Computed values

1. reaction of adsorbed Zn(C2H5) with adsorbed IrCl3 to form adsorbed Zn(C2H5)Cl and IrCl2 on Ir(111): harmonic transition-state theory on r2SCAN+rVV10//rev-vdW-DF2 (remark: the same calculation in rev-vdW-DF2 missed its lab check on barriers; a bond is so stretched that an adsorbate may be little more than its pieces) base-10 logarithm of the per-site reverse rate constant in s⁻¹ at 300 °C and unit coverages 4.7
2. reaction SiH2Cl2* → SiHCl2* + H* on Si-terminated CoSi2(111) precovered with 6.3 CH2CHCH2 per nm², 1.12 nm² cell: harmonic transition-state theory on optB88-vdW//rev-vdW-DF2 (remark: the same calculation in rev-vdW-DF2 missed its lab check on clean surfaces' barriers; the surface itself rearranges; an adsorbed state may be short-lived; the search may have missed a lower arrangement of the layer; the barrier may be too low, as DFT didn't follow the whole path; a lower path may have been missed) base-10 logarithm of the per-site reverse rate constant in s⁻¹ at 300 °C and unit coverages 5.9
3. reaction of adsorbed TiCl4 with adsorbed AlI2 to give adsorbed AlClI2 and adsorbed TiCl3 on Al-terminated γ-TiAl(110): harmonic transition-state theory on r2SCAN+rVV10//rev-vdW-DF2 (remark: the same calculation in rev-vdW-DF2 missed its lab check on barriers; the energy of spin polarization is rev-vdW-DF2's; the slab's lower magnetic state isn't used; further bonds break past the saddle) base-10 logarithm of the per-site reverse rate constant in s⁻¹ at 300 °C and unit coverages 11.7
4. the reaction CH2NH* → CH2* + NH* on Si-terminated C49-TiSi2(021) (axes a < c < b): harmonic transition-state theory on RPBE//rev-vdW-DF2 base-10 logarithm of the per-site reverse rate constant in s⁻¹ at 300 °C and unit coverages -1.0, log₁₀ of the surface reaction probability per collision from the gas phase at 300 °C -2.5